Computed values

HISS predicts that a Ga dangling bond backed by two As atoms and one O atom near the Al2O3 interface with the cation-terminated (001) face of In0.5Ga0.5As (0.3 Å into the In0.5Ga0.5As from interface 2, the lower cation-terminated (001) face of In0.5Ga0.5As against Al2O3) (remark: one site in one model; shallow levels aren't counted) has a stable charge state q for E_F anywhere in the In0.5Ga0.5As band gap of 1 e.